Computed values

Crystal & Symmetry & System & Theory & Result \\
\hline
LiHgAl3Si3O12 & P-1 & - & r2SCAN & modulus of elasticity in shear 37 GPa; Young modulus 93 GPa \\
CrB-type niobium monoboride & - & oxygen in an interstitial position & r2SCAN & binding energy of a single interstitial O atom 0.44 eV; relaxation volume of one O interstitial 10.5 Å³; M_tot(host cell + one O atom) − M_tot(host cell) 0.00 μB \\